First-principles data

[r2SCAN+rVV10] β-Si3N4(0001) with 6.0 NH2 and 6.0 NH per nm², band of the Hf-N stretch of NH2 bonded to Hf (one mode per cell) at the reacting site before the step N-Hf(NH2)(NEtMe)2* + NH3 → N-Hf(NH2)2(NEtMe)* + HNEtMe (earlier: Hf(NEtMe)4 binds at N-H and loses NEtMe as HNEtMe, then NH3 replaces the grafted group's NEtMe with NH2, releasing HNEtMe), 1.5 nm² cell (remark: such values missed their lab check in r2SCAN+rVV10; less sure, as it couples to atoms that were held): harmonic wavenumber = 530 cm-1
[DFT-LDA] In2SeTe bilayer of GaSe-type layers in AbbA BaaB stacking, the lower layer Se-In-In-Te and the upper Te-In-In-Se from the bottom, sites lettered from the bottom, anions in capitals (remark: not checked against measurements): valence band maximum relative to the vacuum above = -5.605 eV, conduction band minimum relative to the vacuum above = -4.793 eV
[rev-vdW-DF2] CF2 on the bare IrO2(110) surface, coverage 0.83 per nm², intact (remark: the thin slab distorts; at best metastable, as a reacted form is lower in r2SCAN+rVV10): shortest bond from adsorbate C to surface Ir = 2.10 Å
[r2SCAN with semicore states] glassy Ga2O3, O atom (bonded to 2 Ga at 1.79 to 1.84 Å), defect-free, quenched sample 6 (remark: such values missed their lab check; a learned potential made the glass): quadrupole coupling C_Q of ¹⁷O = -5.96 MHz
[r2SCAN meta-GGA] amorphous In-Ga-Zn oxide (In:Ga:Zn = 3:2:1), In atom (bonded to 6 O; 3.37 Å from the defect) at an O vacancy with one H 2.0 Å away (charge -1; as H on metal; the missing O was bonded to 3 In and 1 Ga; the metals nearest to the vacant site are Ga at 1.8 Å, In at 1.8 Å, In at 2.2 Å, In at 2.4 Å and Ga at 3.8 Å) (remark: not checked against measurements; a learned potential made the glass; it may ionize in a larger cell; metals trap two of the electrons, and in HSE06 such forms are almost never as stable as charge +1; without the cell's charged background, about 0.2 eV higher per unit of positive charge; with the core hole its sign may differ): initial-state In 1s binding-energy shift (relative to its element's mean in the defect-free film) = 0.23 eV, initial-state In 1s binding-energy shift (relative to the same atom without the defect) = -0.15 eV
[B3LYP-D4/C-PCM] HF-assisted [BF3-F]⁻ + H2O reaction (B–F bond cleavage, aqueous), 3 further explicit waters, etchant at 1 mol/L, direct path with no adduct (remark: this method missed its lab check): Gibbs energy rise at 25 °C (between the two points that set ωB97M-V's barrier) = 141.8 kJ/mol
[r2SCAN on HSE06 geometries] h-BN, boron vacancy next to carbon on the boron site, at the measured lattice, charge -1, spin 1/2, about Cs symmetry, nucleus: C with 3 N at 1.27 to 1.42 Å, part of the defect, 3.0 Å from the atom with the most spin: net spin on the atom (in its Voronoi cell) = -0.001 electrons
[r2SCAN with semicore states] amorphous In-Ga-Zn oxide (In:Ga:Zn = 1:4:1), Ga atom (bonded to 4 O at 1.85 to 1.87 Å), defect-free, quenched sample 5 (remark: such values missed their lab check; a learned potential made the glass): quadrupole coupling C_Q of ⁷¹Ga = 24.2 MHz
[r2SCAN meta-GGA] Σ7 (0001) twist grain boundary in hcp Hf (remark: not checked against measurements): work of separation to the crystal's plain, relaxed faces = 3.35 J/m², work of cleaving the perfect crystal on the boundary's planes = 3.82 J/m²
[LAK with a full core hole on r2SCAN geometries] amorphous In-Ga oxide (In:Ga = 3:1), O atom (of a hydroxyl; neighbours In at 2.13 Å (which has 6 O), Ga at 2.20 Å (5 O), In at 2.25 Å (6 O); H at 0.974 Å; 0.97 Å from the defect) at interstitial H (charge +1; as a hydroxyl; nearest metals Ga at 2.2 Å, In at 2.6 Å, In at 2.6 Å, In at 2.7 Å and In at 2.7 Å), 1 eV broadening, energy scale calibrated to ZnO's measured peak (remark: such values missed their lab check; a learned potential made the glass): onset of the O K-edge absorption (where the cross-section reaches 0.25 Mb) = 533.42 eV, centroid of the O K-edge absorption (over 528 to 548 eV) = 539.80 eV, peak energy of the O K-edge absorption (1st of 4 peaks) = 535.3 eV, peak energy of the O K-edge absorption (2nd of 4 peaks) = 537.5 eV, peak energy of the O K-edge absorption (3rd of 4 peaks) = 540.1 eV, peak energy of the O K-edge absorption (4th of 4 peaks) = 542.2 eV
[DFT (PBEsol)] Ta (space group Im-3m), random distribution of Ar on the Ta sublattice, 6.0 per 100 lattice sites (remark: many defects may have changed form on relaxing): density of states at the Fermi level = 1.1 states/(eV atom)
[r2SCAN on HSE06 geometries] monoclinic HfO2 (space group P21/c), Ba on Hf's site next to F on O's site, charge 0, spin 1/2, on the O site with 3 Hf at a mean 2.08 Å, about C1 symmetry, nucleus: O with 3 Hf at 2.00 to 2.88 Å, 1 O at 2.04 Å and 1 Ba at 2.45 Å, 2.04 Å from the atom with the most spin (remark: this charge is never the stable one): quadrupole coupling eQVzz/h of ¹⁷O = -6.01 MHz, net spin on the atom (in its Voronoi cell) = 0.420 electrons
[r2SCAN+rVV10] otherwise H-covered Si(111), gain peak (mostly the B-H stretch of BH3 bonded to Si; the higher in wavenumber of 2 such) in the infrared difference spectrum (after less before, reacting groups only, field normal to the surface, 20 cm-1 line width) of the step B2H6(g) → BH3* + BH3(g) (at two neighbouring top atoms (bare Si and bare Si)), 1.2 nm² cell (remark: the product may have lower forms): harmonic wavenumber = 2450 cm-1
[r2SCAN meta-GGA] amorphous gallium-zinc oxide (5:1 Ga:Zn), 12 O atoms (those within 4 Å of the defect) at an O vacancy (charge 0; the missing O was bonded to 2 Ga and 1 Zn; nearest metals Ga at 1.6 Å, Ga at 1.6 Å, Zn at 2.3 Å, Ga at 2.9 Å and Ga at 3.2 Å) (remark: not checked against measurements; a learned potential made the glass): mean initial-state O 1s binding-energy shift (relative to the same atoms without the defect) = 0.01 eV
[r2SCAN+rVV10] polar o-phase (Pca21) Hf0.5Zr0.5O2 (011) film with 8 layers of metal ions and vacuum on both sides, polar axis c, Hf and Zr in alternate planes, with 1 HCl taken up on each face per 37 Å² cell (remark: not checked against measurements; it may have no barrier to the lower form; only metastable): change from the bulk in the spacing between cation layers 1 and 2 (counted from the polarization's positive face) = -17.9 %, change from the bulk in the spacing between cation layers 2 and 3 (counted from the polarization's positive face) = 10.4 %, change from the bulk in the spacing between cation layers 3 and 4 (counted from the polarization's positive face) = -3.5 %, change from the bulk in the spacing between cation layers 4 and 5 (counted from the polarization's positive face) = 5.8 %
[r2SCAN meta-GGA] Zn2SnO4 (P4122) doped with Ti on 3.12% of the Zn sites (7.7×10²⁰ cm⁻³), periodic array of neutral dopants, site beside 6 O, at the undoped r2SCAN lattice, no spin-orbit coupling (remark: the same calculation in HSE06 missed its lab check): optical effective mass along c (undoped host with as many electrons in rigid bands) = 0.403 m_e, optical effective mass perpendicular to c (undoped host with as many electrons in rigid bands) = 0.397 m_e
[optB88-vdW//rev-vdW-DF2] atomic I adsorbed on Ru/Si-terminated CsCl-type RuSi(110) precovered with 6.2 CO per nm², 0.97 nm² cell (remark: the same calculation in rev-vdW-DF2 missed its lab check on clean surfaces): adsorption energy (negative if bound) = -2.56 eV, change in adsorption energy from the clean surface (positive if weaker) = 0.11 eV
[ωB97M-V//ωB97X-D3(BJ)] gas-phase dissociation Nb(iPr)F4⁻ → Nb(iPr)F3 + F⁻ (remark: not checked against measurements): dissociation energy at 0 K = 3.67 eV
[PBEsol + non-self-consistent spin-orbit coupling on rescaled r2SCAN geometries] OsSi (osmium silicide) (space group Pm-3m), unsupported (110) film with a thickness of 1.25 nm, made, 6 atomic layers, 300 K, current along [1-10] (remark: not checked against measurements): ballistic conductance per width = 6.73 G₀/nm, ballistic conductance per cross-sectional area = 0.418 ×10¹⁵ S/m², ratio to the bulk's ballistic conductance per area = 1.22, ratio to the bulk's conductivity (at the same constant relaxation time) = 0.608
[rev-vdW-DF2] H2O2* → 2 OH* on (CH3)3CN-precovered Mo(110) (2.9 (CH3)3CN/nm²), 1.75 nm² cell (remark: this method missed its lab check on clean surfaces' barriers; no saddle, as the path falls straight to the products; a reactant or product has no intact minimum): energy of the proposed path's top above the separately adsorbed products = 5.36 eV, energy of the proposed path's top relative to the gas-phase reactant = -0.72 eV
[RPBE on r2SCAN geometries] Ni2Si (nickel silicide) (space group Pnma), calcium diffusion by exchange with a vacancy, on Ni's site, paired with a vacancy of Ni, axes b < a < c (remark: not checked against measurements): solute-vacancy binding energy (positive if they attract) = 0.45 eV
[HSE06-D3(BJ)//r2SCAN+rVV10] a-SiO2 surface with an areal OH density of 4.1 × 10¹⁴ cm⁻², reaction O-H* + O-SiHMe(OEt)* → (O)2SiHMe* + EtOH (later ligand exchange; following O-H* + SiHMe(OEt)2 → O-SiHMe(OEt)* + EtOH; the grafted Si is bonded to one O of the surface), 1.45 nm² cell (remark: not checked against measurements; one patch of a glass that a learned potential made; the reference surface relaxed to a lower form): reaction energy (to the separated products) = 0.87 eV, reaction energy (to the adsorbed products, before desorption) = 0.48 eV, desorption energy of the gaseous product = 0.39 eV
[r2SCAN+rVV10] B1-MgO/B1-CaO (111) superlattice, 3 and 1 cation planes in turn, stress-free, space group R-3m, pseudocubic axes a ≤ b ≤ c (remark: this method missed its lab check): soft-mode frequency along a = 355 cm-1, soft-mode frequency along b = 355 cm-1, soft-mode frequency along c = 355 cm-1, soft-mode share of the ionic permittivity along a = 0.23, soft-mode share of the ionic permittivity along b = 0.23, soft-mode share of the ionic permittivity along c = 0.23
[r2SCAN+rVV10 with PBEsol's Born charges and ε∞] NaNbO3 in its perovskite form, stress-free, space group Cc, pseudocubic axes a ≤ b ≤ c, single domain at 0 K and fixed strain (remark: this method missed its lab check; functionals give different space groups; the cell is polar, so this may be a frozen ferroelectric's response; its force constants are noisier than usual): polarization induced by 1 MV/cm (along a, in the softer sense) = 4.01 μC/cm², energy density stored at 1 MV/cm (along a, in the softer sense) = 2.21 J/cm³